Calculated properties

HSE06-D3(BJ)//r²SCAN+rVV10 gives the reaction [C5H7O2]* + Hf(NMe2)4 → NMe2* + [C5H7O2]Hf(NMe2)3* (Hf(NMe2)4 = tetrakis(dimethylamido)hafnium) at a full inhibitor layer of acetylacetone (enol) (bound by Hacac + OH* → C5H7O2* + H2O; 3.1 per nm²) on amorphous Ta2O5 with 4.7 OH per nm² (1.27 nm² cell) (remark: not checked against measurements; a product has no bond to the surface, and might desorb; one patch of a glass that a learned potential made; other bonds change too; the slab has a lower form) a reaction energy (from the separated reactants to the adsorbed products) of -1.02 eV.
r²SCAN+rVV10//rev-vdW-DF2 predicts that the reaction Ru(cyclo[C(CHCH3)CHCHCHCHCH])* → Ru* + cyclo[C(CHCH3)CHCHCHCHCH]* on Ru(10-11) (remark: this method puts whole depositions too far uphill) has a reaction energy (each species adsorbed separately) of -0.17 eV.
rev-vdW-DF2//r²SCAN+rVV10 gives the ligand transfer F* + BBr3 → Br* + BFBr2, which hands Br to a top Hf atom (originally bonded to 5 F and 3 O) on fluorinated (-111) facet of m-HfO2 carrying 18.3 F per square nanometre (lateral cell area of 1.31 nm²) (remark: not checked against measurements; a surface atom is also pulled from its site; the starting site has a lower form; the surface is metastable, as it has a lower form) a reaction energy (from the separated reactants to the adsorbed products, before desorption) of -0.27 eV.
RPBE//r²SCAN+rVV10 gives the etch step (*O)3SiF + HF(g) + H2O(g) → (*O)2SiF2 + *OH + H2O(g) (HF breaking the Si-O back bond, with H2O as the proton's relay) on amorphous SiO2 with 1.4 free OH per nm² (at the Si that starts bonded to F at 1.58, O at 1.62, O at 1.64 and O at 1.66 Å, whose 1.66 Å bond breaks, 1.45 nm² cell) (remark: not checked against measurements; one patch of a glass that a learned potential made; one site of one small amorphous model; the surface is metastable, as it has a lower form) a reaction energy (from the separated reactants to the separated products, at the best site found) of -1.38 eV and a reaction energy (from the separated reactants to the adsorbed products, before desorption) of -1.36 eV.
RPBE//rev-vdW-DF2 gives the elementary step OCHNCH(O)CO* + * → OCHNCHCO* + O* on Cu(111) (remark: not checked against measurements) a reaction energy (each species adsorbed separately) of 0.55 eV.
optB88-vdW//r²SCAN+rVV10 gives the reaction SiH2I2 → SiH2I* + I* at a full inhibitor layer of aniline (bound by aniline → C6H6N* + ½ H2; 2.0 per nm²), less one molecule per cell, on pristine W(110) (lateral cell area: 1.48 nm²) (remark: not checked against measurements; other bonds change too) a reaction energy (from the separated reactants to the adsorbed products) of -4.59 eV.
r²SCAN+rVV10//rev-vdW-DF2 gives the elementary step CH2COH* + * → CH2CO* + H* on Ir(111) (remark: not checked against measurements) a reaction energy (each species adsorbed separately) of -0.19 eV.
RPBE//rev-vdW-DF2 predicts that the reaction SiH3OC(CF3)(CHC(CF3)(O))* → hfac* + SiH3* on Rh(211) (hfac: hexafluoroacetylacetonate) (remark: not checked against measurements; a bond is so stretched that an adsorbate may be little more than its pieces) has a reaction energy (each species adsorbed separately) of -1.19 eV.
rev-vdW-DF2 predicts that the reaction AlCpCl2* → AlCpCl* + Cl* on Al/Co-terminated CoAl(110) (remark: this method puts whole depositions too far uphill) has a reaction energy (each species adsorbed separately) of -0.15 eV.
optB88-vdW//rev-vdW-DF2 predicts that scission of chemisorbed TiCl into adsorbed Ti and Cl on C54-TiSi2(111) terminated by Si (remark: this method puts whole depositions too far uphill) has a reaction energy (each species adsorbed separately) of 1.18 eV.
RPBE//r²SCAN+rVV10 gives the reaction NH2* + aniline → NHPh* + NH3 (surface group's replacement) on amorphous Si2N2O with 1.7 NH2, 3.4 OH and 3.4 NH per nm² (periodic cell with a 1.18 nm² cross section) (remark: not checked against measurements; its edge-sharing tetrahedra may be unusually reactive; one patch of a glass that a learned potential made) a reaction energy (from the separated reactants to the separated products) of 0.28 eV, a reaction energy (from the separated reactants to the adsorbed products, before desorption) of 0.26 eV and a desorption energy of the gaseous product of 0.03 eV.
optB88-vdW//r²SCAN+rVV10 predicts that the reaction MoO2Br2 → MoO2Br* + Br* on hydroxylated monoclinic ZrO2(-111), with 4.5 bridging OH per nm² (1.33 nm² cell) (remark: not checked against measurements) has a reaction energy (from the separated reactants to the adsorbed products) of -2.32 eV.
optB88-vdW//r²SCAN+rVV10 predicts that the reaction HfCl4 → HfCl3* + Cl* at a full inhibitor layer of ethanol (bound by EtOH → C2H5O* + ½ H2; 5.4 per nm²) on bare Co(0001) (1.47 nm² cell) (remark: not checked against measurements; the inhibitors move aside, over an unknown barrier) has a reaction energy (from the separated reactants to the adsorbed products) of -0.59 eV.
RPBE//rev-vdW-DF2 gives dissociation of adsorbed PF3 into PF2* and F* on Al-terminated RuAl(100) (remark: not checked against measurements; an adsorbate has partly split) a reaction energy (each species adsorbed separately) of -0.63 eV.
r²SCAN+rVV10//rev-vdW-DF2 gives the surface reaction cyclo[C(CCH3)CCHCHCH](ads) → cyclo[C(CCH2)CCHCHCH](ads) + H(ads) on NiAl(110) with mixed Al/Ni termination (remark: not checked against measurements) a reaction energy (each species adsorbed separately) of -0.07 eV.
optB88-vdW//rev-vdW-DF2 predicts that NH_ads + O_ads -> OH_ads + N_ads on TaSi2(10-12) (Si-terminated) (remark: not checked against measurements; the surface itself rearranges) has a reaction energy (each species adsorbed separately) of 1.04 eV.
r²SCAN+rVV10//rev-vdW-DF2 predicts that SiBrCl* dissociation to SiCl* + Br* over Si-terminated HfSi(210) (lattice constants b < c < a) (remark: not checked against measurements) has a reaction energy (each species adsorbed separately) of -0.25 eV.
RPBE//rev-vdW-DF2 predicts that the reaction cyclo[C(CCH2)CCHCHCH]* → cyclo[CCCHCHCH]* + CH2C* on Ru/Si-terminated CsCl-type RuSi(110) (remark: not checked against measurements) has a reaction energy (each species adsorbed separately) of 0.78 eV.
rev-vdW-DF2 gives the formation of Al(N(CH3)2)* and one I adatom from Al(N(CH3)2)I* on the Al-terminated (110) surface of γ-phase TiAl (remark: this method puts whole depositions too far uphill) a reaction energy (each species adsorbed separately) of 0.74 eV.
rev-vdW-DF2 predicts that the elementary step CH3NH2* → CH3NH* + H* on the Ni-terminated (100) surface of δ-Ni2Si (axes b < a < c) (remark: not checked against measurements) has a reaction energy (each species adsorbed separately) of 0.18 eV.
optB88-vdW//rev-vdW-DF2 gives AlH(Me-amd)* decomposition to AlH* and Me-amd* over Al/Sc-terminated Al3Sc(111) (Me-amd: N,N'-dimethylacetamidinate) (remark: this method puts whole depositions too far uphill) a reaction energy (each species adsorbed separately) of 0.20 eV.
rev-vdW-DF2 predicts that the bond-breaking step that turns adsorbed PF2 into adsorbed PF plus fluorine adatom on Al/Ir-terminated IrAl(110) (remark: not checked against measurements; an adsorbate has partly split) has a reaction energy (each species adsorbed separately) of 0.19 eV.
rev-vdW-DF2//r²SCAN+rVV10 gives the reaction RuCp2 → C10H9Ru* + H* (by C-H scission, with the H going to the surface's N; RuCp2 = bis(cyclopentadienyl)ruthenium) at a full inhibitor layer of 3-hexyne (bound by hexyne → C6H9* + ½ H2; 2.8 per nm²) on bare TiN(100) (1.78 nm² cell) (remark: not checked against measurements; a spectator ligand has slipped on or left its metal) a reaction energy (from the separated reactants to the adsorbed products) of 2.54 eV.
r²SCAN+rVV10 gives the reaction O-H* + HfCl4 → O-HfCl3* + HCl at a full inhibitor layer of (dimethylamino)trimethylsilane (bound by SiMe3(NMe2) + H* → SiC3H9* + C2H7N; 2.0 per nm²) on OH/NH-covered β-Si3N4(0001), with 6.0 OH nm⁻² and 6.0 NH nm⁻² (lateral cell area: 1.50 nm²) (remark: not checked against measurements; the slab has a lower form) a reaction energy (from the separated reactants to the separated products) of 0.56 eV.